r2SCAN+rVV10 run on Fm-3m NbN (100) on a F-43m HfPdSn (100) substrate finished: minimum distance across the interface d_min = 2.07 Å, dipole-induced potential shift at the interface = -0.99 eV